SnCSi$_{22}$ (space group P1) / r²SCAN / mean interatomic distance between carbon and its 4 nearest neighbouring atoms 1.992 Å
Sn2Ge5C (space group Pm) / GGA-PBEsol / mean interatomic distance between carbon and its 4 nearest neighbouring atoms 2.185 Å